DFT results

first transition state in the aqueous cleavage of the Hf-O bond of Hf(OH)3-OZr(OH)3 (a cluster model of doped or mixed HfO2) by HF2⁻, 3 further explicit waters, etchant at 1 mol/L, a path on which the metal first binds the new group; at this point: Hf-F forms by B3LYP-D4/C-PCM → Hf–O distance to the leaving group 1.981 Å, magnitude of the imaginary wavenumber 81 cm-1, r(Hf–F, forming) 3.041 Å, angle of the bond being formed to the leaving-group bond 81 deg
m-hafnium(IV) oxide, scandium atom occupying a hafnium lattice site (Sc_Hf), charge 0, spin 1/2, about C1 symmetry, nucleus: Sc with 7 O at 2.05 to 2.33 Å, part of the defect, 2.19 Å from the atom with the most spin by r²SCAN on HSE06 geometries (remark: transition-metal guests' couplings missed their lab check; a lower, rearranged state exists) → scandium-45 isotropic hyperfine constant -13.5 MHz, b(⁴⁵Sc) (where A∥ = a + 2b) -0.29 MHz
Si4O5N2 on (001) silicon, Si atom (bonded to 3 O at 1.62 to 1.68 Å and 1 N at 1.75 Å; 4.4 Å from the defect's centre; 2.8 Å into the amorphous Si4O5N2 from the interface) at interstitial H (charge +1; 4.9 Å into the amorphous Si4O5N2 from the interface) in a stack by HSE06 ΔSCF (remark: atoms' shifts narrowly missed their lab check; one small model of the interface; the frozen core made Si's shifts 12% too large in test molecules; includes this model's interface dipole) → Si 2p core-level shift relative to the mean binding energy inside defect-free Si 4.61 eV
pristine W(110), reaction [S]* + Mo(NtBu)2(NMe2)2 → NMe2* + [S]Mo(NtBu)2(NMe2)* (Mo(NtBu)2(NMe2)2 = bis(tert-butylimido)bis(dimethylamido)molybdenum) at a full inhibitor layer of butanethiol (bound by BuSH → C4H9* + S* + ½ H2; 2.7 per nm²), slab cell with a surface area of 1.48 nm² by rev-vdW-DF2//r²SCAN+rVV10 (remark: not checked against measurements; an unconfirmed saddle) → apparent activation energy relative to the separated reactants 1.07 eV, barrier height measured from the adsorbed state 1.80 eV
gas-phase ion-pair dissociation e⁻ + OsI4 → OsI3⁺ + I⁻ + e⁻ by PBE0-D3(BJ)//ωB97X-D3(BJ) (remark: not checked against measurements) → reaction threshold energy from thermochemistry at 0 K 7.19 eV
S at the Σ5 (001) twist grain boundary in fcc Ir, one solute atom per 0.74 nm² by r2SCAN meta-GGA (remark: not checked against measurements) → surface segregation energy from a substitutional site in bulk Ir, solute left at its as-cleaved site (negative if bound) -4.86 eV
zinc-blende InP (F-43m), interstitial H next to interstitial H, charge 0, atom: In with 4 P at 2.54 to 2.59 Å, 2.4 Å from the defect by PBEsol ΔSCF on r²SCAN geometries (remark: such values missed their lab check, which had only other elements; one k-point can split like atoms by about 0.3 eV) → In 3d core-level shift relative to the perfect crystal 0.00 eV
amorphous SiO2 with 4.1 OH per 100 Å² of surface, reaction [C2H3O2]* + Ru(EtCp)(dmpd) → dmpd* + [C2H3O2]Ru(EtCp) (Ru(EtCp)(dmpd) = (2,4-dimethylpentadienyl)(ethylcyclopentadienyl)ruthenium) at a full inhibitor layer of acetic acid (bound by AcOH + OH* → C2H3O2* + H2O; 3.4 per nm²), less one molecule per cell,, 1.45 nm² slab cell, gas phase at 10 Pa by transition-state theory on ωB97M-V//r²SCAN+rVV10 (remark: not checked against measurements; a higher saddle may lie on the way; from a constrained structure, not a true saddle; one patch of a glass that a learned potential made; the slab has a lower form; with estimated vibrations) → decadic logarithm of the rate coefficient in s⁻¹ for reaction out of the adsorbed state at 250 °C -27.6
tetragonal polymorph of ZrO2 (P42/nmc), coherent with the (001) plane of the polar phase at -3% biaxial strain, in its own most stable orientation by r2SCAN meta-GGA (remark: not checked against measurements) → average ion-clamped dielectric constant ε∞ 5.07
bare Al(111) surface, Cl atom (bonded to Zr, and to Al of the surface; one of 2 alike) of intact adsorbed ZrCl4, 0.91 nm⁻² coverage by r²SCAN ΔSCF on r²SCAN+rVV10 geometries (remark: not checked against measurements) → Cl 2p3/2 XPS chemical shift referenced to Cl bonded to Zr in the free ZrCl4 molecule after addition of the adsorbate-free surface's work function -3.03 eV, initial-state part of BE(Cl 2p3/2) + Φ(adsorbate-free surface) − BE(2p3/2 of Zr-bonded Cl in ZrCl4 gas) -0.63 eV, final-state contribution to the Cl 2p3/2 core-level shift relative to Cl bonded to Zr in gas-phase ZrCl4, with the work function of the adsorbate-free surface added -2.40 eV
clean copper (111) surface, ordered monolayer of the carboxylic acid C13H10O2 (R-COOH → RCOO* + ½ H2, R = biphenyl-4-yl), molecular coverage 5.21 nm⁻², 2 per periodic cell by rev-vdW-DF2 (remark: not checked against measurements) → energy of reaction per attached molecule starting from the unfunctionalised substrate and the gas (negative if downhill) -1.13 eV, reaction energy per unit area relative to the uncoated surface and gas-phase molecules (negative = favorable) -5.9 eV/nm², substrate work function before coating 5.08 eV
gas-phase ion-pair dissociation e⁻ + RuO4 → RuO3⁺ + O⁻ + e⁻ by ωB97M-V//ωB97X-D3(BJ) (remark: not checked against measurements; unsure, as CCSD(T) disagrees; the double hybrid and the other functionals disagree) → reaction threshold energy from thermochemistry at 0 K 12.91 eV
dissociation of an isolated ZnBrI molecule into ZnI and Br⁻ upon capture of a free electron by r²SCAN-D4//ωB97X-D3(BJ) (remark: not checked against measurements) → reaction threshold energy from thermochemistry at 0 K 0.47 eV
amorphous Al2O3 with 7.2 OH per 100 Å² of surface, HfI4 adsorbed, slab cell with a surface area of 1.11 nm² by ωB97M-V//r²SCAN+rVV10 (remark: not checked against measurements; includes a surface proton's move; one patch of a glass that a learned potential made; the slab has a lower form) → energy of molecular adsorption, with negative values meaning bound -2.78 eV
pristine Pt(111), one impact of a neutral 14.3 eV Xe atom, incident angle 45° (0° = normal), undeflected path 1.71 Å from one Pt and 0.47 Å from a second, both in the top layer, sample at 0 K, depths referenced to the topmost host atom, negative outward by r²SCAN molecular dynamics (remark: one trajectory, not a mean) → potential energy change at 1.3 fs -0.06 eV, potential energy change at 16.5 fs -0.10 eV, potential energy change at 30.6 fs -0.11 eV, potential energy change at 44.8 fs -0.02 eV, potential energy change at 59 fs 0.37 eV, potential energy change at 73.7 fs 2.25 eV
elementary step CH2CC* + * → CH2C* + C* on Ru(0001) by harmonic transition-state theory on rev-vdW-DF2 (remark: this method missed its lab check on barriers) → log10 kf(200 °C) in s⁻¹ 2.3, log10 kf(300 °C) in s⁻¹ 4.1, log10 kf(400 °C) in s⁻¹ 5.4, log10 of the reverse rate constant in s⁻¹ at 300 °C, per site at unit coverages -0.6
polar o-HfO2 with 3.12% of the cations replaced by Sr and 1.56% of the O sites left vacant as compensation, film orientation (111), biaxial strain +2%, one Hf31SrO63 SQS, switching path: uniform, via tetragonal by HSE06 on r²SCAN+rVV10 geometries (remark: the tetragonal structure is no minimum here, so the path may pass by others) → calculated bandgap (at the transition state) 5.73 eV
gas-phase reaction AlCl2(OEt) → AlCl2 + OEt by PBE0-D3(BJ) (remark: not checked against measurements) → BDE_298 440.0 kJ mol⁻¹, ΔrS(298 K, 1 bar) 175 J/(mol K)
amorphous In-Ga-Zn oxide (In:Ga:Zn = 1:1:2), Zn atom (bonded to 4 O; 2.51 Å from the defect) at interstitial H (charge +1; as a hydroxyl; nearest metals Zn at 2.2 Å, Zn at 2.5 Å, In at 2.6 Å, In at 2.8 Å and In at 2.8 Å) by HSE06 on r²SCAN geometries (remark: such values missed their lab check; a learned potential made the glass) → nuclear quadrupole coupling constant C_Q of ⁶⁷Zn -30.1 MHz
H/Si(100)-(2×1) at one H per dimer atom, reaction Si-H* + SiH3Cl → Si-SiH3* + HCl, slab cell with a surface area of 1.18 nm² by rev-vdW-DF2//r²SCAN+rVV10 (remark: not checked against measurements) → reaction energy with the products still adsorbed, referenced to the separated reactants 0.44 eV, reaction energy between isolated reactants and isolated products 0.54 eV, byproduct desorption energy, E_des 0.10 eV
gas-phase dissociative ionization e⁻ + RuMeF2 → RuMeF + F⁺ + 2 e⁻ by ωB97M-V//ωB97X-D3(BJ) (remark: not checked against measurements) → reaction threshold energy from thermochemistry at 0 K 22.11 eV
isolated Co atom on substrate-free 1H-MoTe2 single layer with a through-thickness Te divacancy, one Te atom missing from each face at the same lateral site by r²SCAN+rVV10 (remark: this method missed its lab check) → adsorption energy at the most stable site, relative to the isolated atom (positive = bound) 3.57 eV, transition-state energy relative to the isolated atom, for passage through the sheet -3.10 eV, energy change on moving one Co atom from the bulk to its most stable site 1.33 eV, energy of the penetration transition state referenced to bulk Co 1.80 eV, energy relative to an adatom on the pristine sheet at its deepest site -1.54 eV, energy of the penetration transition state referenced to the adatom on the pristine sheet -1.07 eV
a Si dangling bond (backed by two Si and one Ge) near the interface of HfO2/SiO2 on Si0.75Ge0.25(001) strained to Si, 0.4 Å into the Si0.75Ge0.25 from interface 1, the upper (001) face of Si0.75Ge0.25 against SiO2, total charge 0, reaction: Si-H → bare Si + H in a nearby bond by RPBE (remark: one path at one site in one model; the products have a lower arrangement; the same calculation in HSE06 missed its lab check) → reverse activation energy 0.46 eV, energy difference between final and initial states, E_f − Ei 1.82 eV
amorphous InGaZnO4 of low density (5.53 g/cm³), In atom (bonded to 5 O; 3.57 Å from the defect) at interstitial H (charge +1; as a hydroxyl; nearest metals Zn at 2.4 Å, Zn at 2.5 Å, Zn at 2.7 Å, In at 3.1 Å and Ga at 3.4 Å) by r2SCAN meta-GGA (remark: such values missed their lab check, which had only other elements; a learned potential made the glass; includes a lasting rearrangement of the glass) → QCC C_Q for In-115 192 MHz, asymmetry ηQ of the quadrupole coupling tensor 0.30
bulk NiCl2 (R-3m), etch reaction NiCl2(s) + CNCH3(g) → NiCl2(CNCH3)(g) by HSE06-D3(BJ)//r²SCAN+rVV10 (remark: only r2SCAN+rVV10 has a lab check's verdict; another spin state is close in energy) → overall reaction energy per atom removed 1.32 eV
CoH(PF3)3* → Co(PF3)3* + H* on the Si-terminated CoSi2(111) surface by harmonic transition-state theory on RPBE//rev-vdW-DF2 → log10 kf(200 °C) in s⁻¹ 9.1, log10 kf(300 °C) in s⁻¹ 9.7, log10 kf(400 °C) in s⁻¹ 10.1, log10 of the reverse rate constant in s⁻¹ at 300 °C, per site at unit coverages 8.2
neutral complex [Ru(HO2)(OH)3(H2O)2] in water, octahedral, triplet, ligand bound by 1 O, protonated at O; ligand, in any protonation state: peroxide by B3LYP-D4/C-PCM with no outer waters → Ru–O(ligand) distance 1.920 Å, shortest Ru–OH bond length 1.938 Å, greatest ruthenium–oxygen distance to coordinated OH⁻ 1.949 Å, Ru–O(water) bond distance 2.167 Å
pristine Mo(110), reaction HBpin → C6H12BO2* + H* (by C-H scission; HBpin = pinacolborane), 1.12 nm² slab cell, gas phase at 10 Pa by transition-state theory on optB88-vdW//r²SCAN+rVV10 (remark: r2SCAN+rVV10 missed its lab check on sticking probabilities; with estimated vibrations) → log10 of the site-normalised net rate (s⁻¹) at 150 °C, parallel reactions not considered 4.3, log10 of the site-normalised net rate (s⁻¹) at 250 °C, parallel reactions not considered 4.3, log10 of the site-normalised net rate (s⁻¹) at 350 °C, parallel reactions not considered 4.3, log10 of the site-normalised net rate (s⁻¹) at 450 °C, parallel reactions not considered 4.2
gas-phase dissociative electron attachment e⁻ + Mg(thd) → Mg + thd⁻, thd: 2,2,6,6-tetramethyl-3,5-heptanedionato by ωB97M-V//ωB97X-D3(BJ) (remark: not checked against measurements) → reaction threshold energy from thermochemistry at 0 K 0.36 eV
non-crystalline In–Ga–Zn oxide with [In]:[Ga]:[Zn] = 3:1:2, In atom (neighbours O at 2.13, 2.13, 2.20 and 2.33 Å; nearest metal Zn at 3.07 Å; 2.05 Å from the defect) with the most spin in its sphere at an O vacancy (charge +1; the missing O was bonded to 3 In; nearest metals In at 2.1 Å, In at 2.3 Å, In at 3.0 Å, Zn at 3.4 Å and Zn at 3.4 Å) by LAK on r²SCAN geometries (remark: not checked against measurements; a learned potential made the glass; it may ionize in a larger cell; the isotropic part lacks core polarization; this form is never the stable one in HSE06) → isotropic hyperfine interaction with the indium-115 nucleus 4376 MHz, ¹¹⁵In hyperfine interaction along the principal axis of weakest coupling 4290 MHz, ¹¹⁵In HFCC (intermediate-magnitude principal component) 4295 MHz, ¹¹⁵In hyperfine coupling tensor principal component (largest in magnitude) 4545 MHz
4H-carborundum (No. 186), fluorine diffusing interstitially, path: the lowest for long-range travel within one plane, charge -1 by DFT (PBEsol) (remark: a rival form or path lies close; not checked against measurements) → ΔVm (> 0 if the migration barrier rises under compression) 4.6 Å^3, strain derivative of the migration barrier for biaxial strain in the (001) plane (tensile positive) 89 meV/%, lowest (signed) strain coefficient of the migration energy among orientations, under uniaxial tension along [100] 29 meV/%, maximum strain derivative of the migration barrier over orientations, uniaxial stress along [100] (tensile strain positive) 46 meV/%
surface step Si3H8* + Br* ⟶ SiH3SiH2SiH2* + HBr* on C54-type TiSi2(111) terminated by Si by r²SCAN+rVV10//rev-vdW-DF2 (remark: the same calculation in rev-vdW-DF2 missed its lab check) → activation energy relative to the separately adsorbed reactants 1.29 eV